First-principles data

Crystal & Space group & Case & measured & Functional & Calculated E$_g$ (direct) [eV] \\
\hline
rhombohedral ordered Cd$_{0.8}$Zn$_{0.2}$Se$_{0.2}$Te$_{0.8}$(11$\bar{2}$0) surface & R3m, no. 160 & t$_{film}$ = 8.9 Å & - & DFT (LDA) & 1.431 \\
rhombohedral ordered In$_{0.25}$Ga$_{0.75}$As$_{0.25}$Sb$_{0.75}$(11$\bar{2}$0) surface & R3m, no. 160 & t$_{film}$ = 8.6 Å & - & DFT (LDA) & 0.860 \\
rhombohedral MgZrO$_3$(11$\bar{2}$0) surface & R$\bar{3}$, no. 148 & t$_{film}$ = 5.3 Å & - & HISS & 6.413 \\
BaTiF6 & R-3m & (11-20) surface, 11.1 Å film & - & DFT-HSE06 & 6.638 \\
tetragonal KInTe$_2$(100) surface & I4/mcm, no. 140 & t$_{film}$ = 17.1 Å & - & DFT-HSE06 & 2.052 \\
Cd4ZnSSe4 & R3m & (11-20) surface, 4.2 Å film & - & DFT-HSE06 & 2.905 \\
GeBiTe3 & P-31m & sheet, 3 layers & - & GW (G₀W₀@r2SCAN) & 1.340 \\
monoclinic InSnI$_3$ & C2/m, no. 12 & - & - & SOGGA & 1.474 \\
trigonal Mg$_2$Al$_2$S$_2$Se$_3$ & P$\bar{3}$m1, no. 164 & 2D sheet, 1-layer & - & HISS & 3.048 \\
AsSe2 & C2/m & sheet, 2 layers & - & r2SCAN+D3(BJ) & 1.420 \\
In2Ga3Sb5 & I-4m2 & (100) surface, 8.9 Å film & bulk Ga0.6In0.4Sb (alloy, F-43m): band gap = 0.4 eV (polycrystal, 300 K, electrical and optical) & SOGGA & 0.456 \\
orthorhombic BeZnS$_2$(100) surface & Pna2$_1$, no. 33 & t$_{film}$ = 12.4 Å & - & DFT-HSE06 & 4.310 \\